At the r²SCAN+rVV10 level, the reaction [C6H6N]* + InMe3 → Me* + [C6H6N]InMe2* (InMe3 = trimethylindium) at a full inhibitor layer of aniline (bound by aniline → C6H6N* + ½ H2; 4.5 per nm²), less one molecule per cell, on clean TiN (100) facet (1.78 nm² cell) shows a reacting In-N distance at the transition state of 2.30 Å, a reacting C-Ti distance at the transition state of 2.20 Å and a reacting In-C distance at the transition state of 2.91 Å.
At the optB88-vdW//r²SCAN+rVV10 level, tricarbonyl(trimethylenemethane)ruthenium adsorbed on a full inhibitor layer of 1-hexene (bound by BuCHCH2 → C6H11* + ½ H2; 2.7 per nm²), less one molecule per cell, on pristine Cu(111) (1.48 nm² cell) (remark: not checked against measurements; the inhibitors move aside, over an unknown barrier) shows a molecular adsorption energy, E(surface + molecule) − E(surface) − E(molecule) of -0.54 eV.
At the r²SCAN+rVV10 level, the reaction C6H6N* + H2O → aniline + OH* at a full inhibitor layer of aniline (bound by aniline + OH* → C6H6N* + H2O; 4.2 per nm²) on amorphous HfO<sub>2</sub> with 6.7×10¹⁴ OH/cm² (1.19 nm² cell) (remark: one patch of a glass that a learned potential made) shows a d<sub>TS</sub>(H–N) of the bond formed in the reaction of 1.03 Å, a d<sub>TS</sub>(O–Hf) of the bond formed in the reaction of 2.76 Å, a d<sub>TS</sub>(O–H) of the bond cleaved in the reaction of 1.67 Å, a shorter of the two scissile nitrogen–hafnium bond distances at the transition state of 2.92 Å, a longer of the two scissile N–Hf bond lengths in the TS geometry of 4.49 Å and a TS imaginary frequency (lower bound) of 79 1/cm.
According to optB88-vdW//r²SCAN+rVV10, Mo(CO)6 adsorbed on a full inhibitor layer of (dimethylamino)dimethyl(octyl)silane (bound by SiMe2(nOct)(NMe2) → SiC11H26N* + CH3*; 1.3 per nm²) on pristine W(110) (1.48 nm² cell) (remark: not checked against measurements; it binds more strongly between the inhibitors) has a molecular adsorption energy, E(surface + molecule) − E(surface) − E(molecule) of -0.84 eV.
According to optB88-vdW//r²SCAN+rVV10, the reaction [C2H5O]* + MoCl5 → Cl* + [C2H5O]MoCl4 at a full inhibitor layer of ethanol (bound by EtOH + OH* → C2H5O* + H2O; 3.4 per nm²) on amorphous WO<sub>3</sub> with an OH density of 4.1 nm⁻², as a model of native W oxide (1.46 nm² cell) (remark: not checked against measurements; a higher saddle may lie on the way; an unconfirmed saddle; one patch of a glass that a learned potential made) has a transition-state energy relative to the separated reactants of 0.64 eV and an activation barrier from the adsorbed state of 1.78 eV.
According to optB88-vdW//r²SCAN+rVV10, the reaction N-H* + Hf(OtBu)4 → N-Hf(OtBu)3* + tBuOH (Hf(OtBu)4 = tetrakis(tert-butoxo)hafnium) on amorphous Si<sub>2</sub>N<sub>2</sub>O substrate exposing 1.7 NH<sub>2</sub>, 3.4 OH and 3.4 NH sites per square nanometer (1.18 nm² cell) (remark: r2SCAN+rVV10 missed its lab check on barriers; a lower, reacted state exists; crowded by its periodic images; its edge-sharing tetrahedra may be unusually reactive; one patch of a glass that a learned potential made; the slab has a lower form) has an activation barrier from the adsorbed state of 0.66 eV.
According to r²SCAN+rVV10, trimethylgallium adsorbed on a full inhibitor layer of (dimethylamino)trimethylsilane (bound by SiMe3(NMe2) + H* → SiC3H9* + C2H7N; 2.8 per nm²) on amorphous SiO<sub>2</sub> with 4.1×10¹⁴ OH/cm² (1.45 nm² cell) (remark: not checked against measurements; one patch of a glass that a learned potential made; the slab has a lower form) has a molecular adsorption energy, E(surface + molecule) − E(surface) − E(molecule) of -0.52 eV.
At the r²SCAN+rVV10 level, the reaction Ru(chd)(CO)2* + H2 → Ru(chd)(CO)2(H2) (which leaves the surface) on amorphous Al<sub>2</sub>O<sub>3</sub> surface with 7.2 OH per nm², after dissociative adsorption Ru(chd)(CO)<sub>3</sub> → Ru(chd)(CO)<sub>2</sub>* + CO (1.11 nm² cell) (remark: one patch of a glass that a learned potential made; the saddle may be that of another motion; the slab has a lower form) shows a d<sub>TS</sub>(Ru–H) of the bond formed in the reaction of 2.62 Å, a d<sub>TS</sub>(Ru–O) of the bond cleaved in the reaction of 3.16 Å, a TS imaginary frequency (lower bound) of 28 1/cm and a ΔZPE‡ relative to the separated reactants of 0.06 eV.
At the transition-state theory on optB88-vdW//r²SCAN+rVV10 level, hydridodimethylaluminium adsorbed on pristine Ru(0001) (1.01 nm² cell) (remark: not checked against measurements) shows an Arrhenius activation energy for molecular desorption (250 °C) of 2.30 eV, a log10 of the molecular desorption rate constant in s⁻¹ at 150 °C of -8.6, a log10 of the molecular desorption rate constant in s⁻¹ at 250 °C of -3.4, a log10 of the molecular desorption rate constant in s⁻¹ at 350 °C of 0.2 and a log10 of the molecular desorption rate constant in s⁻¹ at 450 °C of 2.7.
At the r²SCAN+rVV10 level, the reaction C2H3O2* → C2H3O* + O* at a full inhibitor layer of acetic acid (bound by AcOH → C2H3O2* + ½ H2; 5.2 per nm²) on uncovered cubic TaN(100) in a distorted form (1.54 nm² cell) (remark: this method missed its lab check on layers' densities and losses; a structure isn't fully relaxed; the ideal slab's distortion is peculiar to this cell) shows an activation energy barrier of 2.24 eV.
According to RPBE//r²SCAN+rVV10, the reaction Ru(EtCp)(dmpd) → C14H19Ru* + H* (by C-H scission; Ru(EtCp)(dmpd) = (2,4-dimethylpentadienyl)(ethylcyclopentadienyl)ruthenium) on pristine Pt(111) (1.07 nm² cell) (remark: r2SCAN+rVV10 missed its lab check on barriers; a higher saddle may lie on the way; crowded by its periodic images; its electronic state is in doubt; the adsorbed molecule has a nearly broken bond) has an activation barrier from the adsorbed state of 0.79 eV.
At the transition-state theory on optB88-vdW//r²SCAN+rVV10 level, the reaction C2H5O* + H2 → EtOH + H* at a full inhibitor layer of ethanol (bound by EtOH → C2H5O* + ½ H2; 5.4 per nm²) on bare Co(0001) (1.47 nm² cell, gas at 10 Pa) (remark: r2SCAN+rVV10 missed its lab check on layers' densities and losses; a bond of the adsorbed molecule is much longer than in the gas) shows an activation energy for reaction out of the adsorbed state from the Arrhenius equation at 250 °C of 0.50 eV and a common logarithm of the forward reaction rate coefficient (per second, from the adsorbed state) at 250 °C of 8.2.
According to transition-state theory on r²SCAN+rVV10, the reaction C2H5* + H2 → C2H6 + H* at a full inhibitor layer of iodoethane (bound by EtI → C2H5* + I*; 2.6 per nm²) on pristine Mo(110) (1.54 nm² cell, gas at 10 Pa) (remark: this method missed its lab check on layers' densities and losses; a lower path may exist; the loss may only thin the layer; the saddle may be that of another motion) has a log10 of the net turnover frequency in s⁻¹ at 150 °C, neglecting competing reactions of -4.1, a log10 of the net turnover frequency in s⁻¹ at 250 °C, neglecting competing reactions of -1.8, a log10 of the net turnover frequency in s⁻¹ at 350 °C, neglecting competing reactions of -1.0 and a log10 of the net turnover frequency in s⁻¹ at 450 °C, neglecting competing reactions of -0.4.
At the HSE06-D3(BJ)//r²SCAN+rVV10 level, the reaction O-H* + Ru(EtCp)2 → O-Ru(EtCp)* + EtCpH (Ru(EtCp)2 = bis(ethylcyclopentadienyl)ruthenium) at a full inhibitor layer of butylphosphonic acid (bound by BuPO3H2 → PC4H10O3* + H*; 2.8 per nm²) on wurtzite CoO(0001) with 5.7 bridging OH per nm² (a model of cobalt's native oxide) (1.40 nm² cell) (remark: not checked against measurements; other bonds change too) shows a ΔE<sub>r</sub> for forming the adsorbed products from the non-interacting reactants of 2.05 eV.
At the rev-vdW-DF2//r²SCAN+rVV10 level, MoCl5 adsorbed on a full inhibitor layer of pyridine (bound by pyridine → C5H4N* + H*; 2.0 per nm²) on amorphous MoO<sub>3</sub> with an OH density of 4.1 nm⁻², as a model of native Mo oxide (1.46 nm² cell) (remark: not checked against measurements; includes a rearrangement of the surface; its electronic state is in doubt; one patch of a glass that a learned potential made) shows a molecular adsorption energy, E(surface + molecule) − E(surface) − E(molecule) of -1.90 eV.
According to transition-state theory on optB88-vdW//r²SCAN+rVV10, the reaction Ru(C6H6)(chd) → Ru(C6H6)* + chd (Ru(C6H6)(chd) = (benzene)(1,3-cyclohexadiene)ruthenium) on β-phase Si<sub>3</sub>N<sub>4</sub>(0001) covered by 6.0 OH and 6.0 NH per nm² (1.50 nm² cell, gas at 10 Pa) (remark: r2SCAN+rVV10 missed its lab check on sticking probabilities; a higher saddle may lie on the way; a lower path may exist; a structure isn't fully relaxed; the saddle covers only part of the step; the saddle may be that of another motion; the slab has a lower form; with estimated vibrations) has a common logarithm of the forward reaction rate coefficient (per second, from the adsorbed state) at 250 °C of -21.1.
At the transition-state theory on rev-vdW-DF2//r²SCAN+rVV10 level, MoO2Cl2 adsorbed on a full inhibitor layer of butanethiol (bound by BuSH → C4H9S* + ½ H2; 7.0 per nm²), less one molecule per cell, on bare Rh(111) (0.99 nm² cell) (remark: not checked against measurements; its electronic state is in doubt; r2SCAN+rVV10's magnetism here may be an artefact; the reference layer relaxed to a lower form; with estimated vibrations) shows an Arrhenius activation energy for molecular desorption (400 °C) of 0.47 eV, a log10 of the molecular desorption rate constant in s⁻¹ at 250 °C of 11.8 and a log10 of the molecular desorption rate constant in s⁻¹ at 400 °C of 12.9.